r²SCAN gives RhGa<sub>3</sub> [Cmcm] (structure optimized with r2SCAN, axes chosen so that b > c > a) a G/A (ballistic) across (001) of 0.502 ×10¹⁵ S/m², a G/A (ballistic) across (100) of 0.373 ×10¹⁵ S/m², a G/A (ballistic) across (010) of 0.498 ×10¹⁵ S/m², a G/A (ballistic) across (110) of 0.411 ×10¹⁵ S/m², a G/A (ballistic) across (101) of 0.405 ×10¹⁵ S/m² and a G/A (ballistic) across (011) of 0.483 ×10¹⁵ S/m². r²SCAN gives NbNiAs<sub>2</sub> [Pnma] (DFT-r2SCAN optimised structure, b<sub>0</sub> < a<sub>0</sub> < c<sub>0</sub>) a G/A (ballistic) across (001) of 0.260 ×10¹⁵ S/m², a G/A (ballistic) across (100) of 0.306 ×10¹⁵ S/m², a G/A (ballistic) across (010) of 0.329 ×10¹⁵ S/m², a G/A (ballistic) across (110) of 0.323 ×10¹⁵ S/m², a G/A (ballistic) across (101) of 0.304 ×10¹⁵ S/m² and a G/A (ballistic) across (011) of 0.325 ×10¹⁵ S/m². GGA-PBEsol gives Pd3S [Cmcm] (r2SCAN structure, axes b < c < a) a G/A (ballistic) across (001) of 0.239 ×10¹⁵ S/m², a G/A (ballistic) across (100) of 0.326 ×10¹⁵ S/m², a G/A (ballistic) across (010) of 0.216 ×10¹⁵ S/m², a G/A (ballistic) across (110) of 0.281 ×10¹⁵ S/m², a G/A (ballistic) across (101) of 0.278 ×10¹⁵ S/m² and a G/A (ballistic) across (011) of 0.222 ×10¹⁵ S/m². LAK predicts that Sc3As2 [Pnma] (r2SCAN structure, axes b < a < c) has a G/A (ballistic) across (111) of 0.306 ×10¹⁵ S/m². LAK predicts that shandite-type Rh<sub>3</sub>Tl<sub>2</sub>S<sub>2</sub> (geometry optimized at the r²SCAN level) has a G/A (ballistic) across (0001) of 0.373 ×10¹⁵ S/m², a G/A (ballistic) across (10-10) of 0.379 ×10¹⁵ S/m², a G/A (ballistic) across (11-20) of 0.375 ×10¹⁵ S/m² and a G/A (ballistic) across (10-11) of 0.381 ×10¹⁵ S/m². GGA-PBEsol predicts that Mg<sub>2</sub>Au [Pnma] (DFT-r2SCAN optimised structure, b<sub>0</sub> < a<sub>0</sub> < c<sub>0</sub>) has a G/A (ballistic) across (001) of 0.716 ×10¹⁵ S/m², a G/A (ballistic) across (100) of 0.662 ×10¹⁵ S/m², a G/A (ballistic) across (010) of 0.696 ×10¹⁵ S/m², a G/A (ballistic) across (110) of 0.719 ×10¹⁵ S/m², a G/A (ballistic) across (101) of 0.658 ×10¹⁵ S/m² and a G/A (ballistic) across (011) of 0.723 ×10¹⁵ S/m². r²SCAN predicts that YMg<sub>4</sub>Cu [Cmmm] (r2SCAN-relaxed structure, c < a < b) has a G/A (ballistic) across (001) of 0.463 ×10¹⁵ S/m², a G/A (ballistic) across (100) of 0.303 ×10¹⁵ S/m², a G/A (ballistic) across (010) of 0.273 ×10¹⁵ S/m², a G/A (ballistic) across (110) of 0.298 ×10¹⁵ S/m², a G/A (ballistic) across (101) of 0.469 ×10¹⁵ S/m² and a G/A (ballistic) across (011) of 0.463 ×10¹⁵ S/m². GGA-PBEsol gives Mo<sub>5</sub>As<sub>4</sub> [I4/m] (geometry optimized at the r²SCAN level) a G/A (ballistic) across (001) of 0.615 ×10¹⁵ S/m², a G/A (ballistic) across (100) of 0.264 ×10¹⁵ S/m², a G/A (ballistic) across (110) of 0.267 ×10¹⁵ S/m², a G/A (ballistic) across (101) of 0.593 ×10¹⁵ S/m² and a G/A (ballistic) across (111) of 0.572 ×10¹⁵ S/m². LAK predicts that LuPd<sub>2</sub>Si [Pnma] (crystal structure from r²SCAN, lattice constants ordered c < b < a) has a G/A (ballistic) across (111) of 0.255 ×10¹⁵ S/m². GGA-PBEsol gives V<sub>3</sub>PN [Cmcm] (remark: not checked against measurements) a G/A (ballistic) across (111) of 0.781 ×10¹⁵ S/m² and a ⟨G/A⟩ in the ballistic limit, averaged over all plane normals of 0.726 ×10¹⁵ S/m². LAK predicts that Re2N [P63/mmc] (r2SCAN structure) has a G/A (ballistic) across (0001) of 0.536 ×10¹⁵ S/m², a G/A (ballistic) across (10-10) of 0.678 ×10¹⁵ S/m², a G/A (ballistic) across (11-20) of 0.691 ×10¹⁵ S/m² and a G/A (ballistic) across (10-11) of 0.692 ×10¹⁵ S/m². HSE06 gives Zr<sub>3</sub>Cu<sub>4</sub>Si<sub>6</sub> [I4/mmm] (geometry optimized at the r²SCAN level) a G/A (ballistic) across (001) of 0.162 ×10¹⁵ S/m², a G/A (ballistic) across (100) of 0.362 ×10¹⁵ S/m², a G/A (ballistic) across (110) of 0.337 ×10¹⁵ S/m², a G/A (ballistic) across (101) of 0.360 ×10¹⁵ S/m² and a G/A (ballistic) across (111) of 0.336 ×10¹⁵ S/m². TASK gives hexagonal WC [P-6m2] (remark: not checked against measurements) a G/A (ballistic) across (0001) of 0.215 ×10¹⁵ S/m², a G/A (ballistic) across (10-10) of 0.255 ×10¹⁵ S/m², a G/A (ballistic) across (11-20) of 0.255 ×10¹⁵ S/m², a G/A (ballistic) across (10-11) of 0.258 ×10¹⁵ S/m² and a ⟨G/A⟩ in the ballistic limit, averaged over all plane normals of 0.254 ×10¹⁵ S/m². GGA-PBEsol gives Os<sub>2</sub>Al<sub>3</sub> [I4/mmm] (remark: not checked against measurements) a G/A (ballistic) across (001) of 0.240 ×10¹⁵ S/m², a G/A (ballistic) across (100) of 0.565 ×10¹⁵ S/m², a G/A (ballistic) across (110) of 0.594 ×10¹⁵ S/m², a G/A (ballistic) across (101) of 0.555 ×10¹⁵ S/m², a G/A (ballistic) across (111) of 0.589 ×10¹⁵ S/m² and a ⟨G/A⟩ in the ballistic limit, averaged over all plane normals of 0.497 ×10¹⁵ S/m². LAK gives In<sub>2</sub>Bi [P6<sub>3</sub>/mmc] (geometry optimized at the r²SCAN level) (remark: without dispersion, so weakly bound layers or chains may lie too far apart) a G/A (ballistic) across (0001) of 0.506 ×10¹⁵ S/m², a G/A (ballistic) across (10-10) of 0.501 ×10¹⁵ S/m², a G/A (ballistic) across (11-20) of 0.527 ×10¹⁵ S/m² and a G/A (ballistic) across (10-11) of 0.545 ×10¹⁵ S/m². r2SCAN + spin-orbit coupling gives orthorhombic Cu<sub>2</sub>GeSe<sub>3</sub> [Imm2] (structure optimized with r2SCAN, axes chosen so that b > c > a) (remark: it has a gap, or nearly one, in some functional, so may be no metal) a G/A (ballistic) across (111) of 0.0730 ×10¹⁵ S/m². GGA-PBEsol gives Li<sub>2</sub>Pt [P6/mmm] (remark: not checked against measurements; the lattice has imaginary phonons at 295 K in one or more functionals) a G/A (ballistic) across (0001) of 0.884 ×10¹⁵ S/m², a G/A (ballistic) across (10-10) of 0.335 ×10¹⁵ S/m², a G/A (ballistic) across (11-20) of 0.327 ×10¹⁵ S/m², a G/A (ballistic) across (10-11) of 0.736 ×10¹⁵ S/m² and a ⟨G/A⟩ in the ballistic limit, averaged over all plane normals of 0.574 ×10¹⁵ S/m². HSE06 gives body-centered cubic K (geometry optimized at the r²SCAN level) a G/A (ballistic) across (001) of 0.328 ×10¹⁵ S/m², a G/A (ballistic) across (110) of 0.327 ×10¹⁵ S/m² and a G/A (ballistic) across (111) of 0.327 ×10¹⁵ S/m². r²SCAN gives ScGe [Cmcm] (remark: not checked against measurements) a G/A (ballistic) across (001) of 0.779 ×10¹⁵ S/m², a G/A (ballistic) across (100) of 0.231 ×10¹⁵ S/m², a G/A (ballistic) across (010) of 0.316 ×10¹⁵ S/m², a G/A (ballistic) across (110) of 0.253 ×10¹⁵ S/m², a G/A (ballistic) across (101) of 0.580 ×10¹⁵ S/m² and a G/A (ballistic) across (011) of 0.732 ×10¹⁵ S/m². LAK gives AuCu3-type YSn3 [Pm-3m] (r2SCAN structure) a G/A (ballistic) across (001) of 0.859 ×10¹⁵ S/m², a G/A (ballistic) across (110) of 0.825 ×10¹⁵ S/m² and a G/A (ballistic) across (111) of 0.818 ×10¹⁵ S/m². HSE06 gives Chevrel-phase SnMo<sub>6</sub>S<sub>8</sub> (geometry optimized at the r²SCAN level) a G/A (ballistic) across (0001) of 0.234 ×10¹⁵ S/m², a G/A (ballistic) across (10-10) of 0.196 ×10¹⁵ S/m², a G/A (ballistic) across (11-20) of 0.193 ×10¹⁵ S/m² and a G/A (ballistic) across (10-11) of 0.213 ×10¹⁵ S/m². HSE06 gives δ-TaN (remark: not checked against measurements; the lattice has imaginary phonons at 295 K in one or more functionals) a G/A (ballistic) across (001) of 1.48 ×10¹⁵ S/m², a G/A (ballistic) across (110) of 1.65 ×10¹⁵ S/m², a G/A (ballistic) across (111) of 1.69 ×10¹⁵ S/m² and a ⟨G/A⟩ in the ballistic limit, averaged over all plane normals of 1.62 ×10¹⁵ S/m². r²SCAN gives Li<sub>2</sub>PtGa [F-43m] (remark: not checked against measurements) a G/A (ballistic) across (001) of 0.902 ×10¹⁵ S/m², a G/A (ballistic) across (110) of 0.855 ×10¹⁵ S/m², a G/A (ballistic) across (111) of 0.850 ×10¹⁵ S/m² and a ⟨G/A⟩ in the ballistic limit, averaged over all plane normals of 0.870 ×10¹⁵ S/m². r²SCAN predicts that AuCu3-type LuGa<sub>3</sub> (remark: not checked against measurements) has a G/A (ballistic) across (001) of 0.823 ×10¹⁵ S/m², a G/A (ballistic) across (110) of 0.823 ×10¹⁵ S/m², a G/A (ballistic) across (111) of 0.808 ×10¹⁵ S/m² and a ⟨G/A⟩ in the ballistic limit, averaged over all plane normals of 0.823 ×10¹⁵ S/m².